{"formula": "a-InGaZnO₄ at a low density of 5.53 g/cm³", "case": "In atom (with a share of the trapped electrons; neighbours O at 2.08, 2.09 and 2.18 Å; nearest metal Ga at 2.60 Å; 2.91 Å from the defect) at interstitial H (charge -1; as a hydroxyl; nearest metals Zn at 2.3 Å, In at 2.6 Å, Zn at 2.9 Å, In at 2.9 Å and Ga at 2.9 Å)", "xc": "DFT (r2SCAN)", "remark": "a learned potential made the glass; metals trap two of the electrons, and in HSE06 such forms are almost never as stable as charge +1", "additional s electron count in the atom's sphere compared with its defect-free value": 0.17}